First-principles data

cesium mercury aluminum fluoride (CsHgAlF₆) (P312), Va(F)⁰ defect, 27-atom cell | DFT-LDA | net μ_spin per cell: 1 Bohr magnetons | largest on-site spin moment: 0.737 Bohr magnetons
magnesium oxide (MgO₂) (Pa3̄), Ir(Mg) defect, 1 in 8 | WC | net μ_spin per cell: 1 Bohr magnetons | largest on-site spin moment: 0.060 Bohr magnetons
ordered Hf₀.₈Ti₀.₂S₂ (P3̄m1), Sb(Ti) defect, 1 in 4 | rVV10 (remark: doubtful: the moment doesn't fit the electron count, so bands are partly filled on this k-mesh) | net μ_spin per cell: 0.536 Bohr magnetons | largest on-site spin moment: 0.050 Bohr magnetons
Nb₂Cu₃Al intermetallic (P6₃/mmc), Hf(Nb) defect, 1 in 12 | DFT (PBEsol) (remark: doubtful: two programs disagree under PBEsol) | net μ_spin per cell: 0.000 Bohr magnetons
antifluorite Li₂S, Cd(Li) defect, 1 in 32 | DFT (PBEsol) | net μ_spin per cell: 1 Bohr magnetons | largest on-site spin moment: 0.153 Bohr magnetons
monoclinic YNbO₄, Na(Nb) defect, 1 in 4 | AM05 | net μ_spin per cell: 4 Bohr magnetons | largest on-site spin moment: 0.639 Bohr magnetons
chromium nickel telluride (CrNi₃Te₄) (P4̄3m), Va(Te)⁰ defect, 32-atom cell | DFT (PBEsol) (remark: doubtful) | net μ_spin per cell: 1.025 Bohr magnetons
ordered Sr₀.₅Ca₀.₅UO₄ (P2/m), Cl(O) defect (site 2 of 4), 1 in 16 | r2SCAN meta-GGA | net μ_spin per cell: 1 Bohr magnetons | largest on-site spin moment: 0.514 Bohr magnetons
FeAl intermetallic (Pm3̄m), Ru(Al) defect, 1 in 16 | v2-sregTM (remark: doubtful) | net μ_spin per cell: 11.29 Bohr magnetons
rubidium manganese selenide (Rb₂MnSe₂) (Ibam), Cu(Mn) defect, 1 in 6 | BEEF-vdW (remark: not the ground state) | net μ_spin per cell: 24 Bohr magnetons | largest on-site spin moment: 4.250 Bohr magnetons
thallium cobalt fluoride (TlCoF₆) (R3̄), Ge(Tl) defect, 1 in 4 | r2SCAN meta-GGA | net μ_spin per cell: 15 Bohr magnetons
barium platinum oxide (Ba₃PtO₄) (I4/mmm), Va(Ba)⁰ defect (4-fold site), 32-atom cell | DFT (PBEsol) | net μ_spin per cell: 2.001 Bohr magnetons | largest on-site spin moment: 0.291 Bohr magnetons